Crystal	Space group	Theory	Conduction-band effective mass [m₀]
Li2Ca4Si4O13	No. 2	r2SCAN	0.52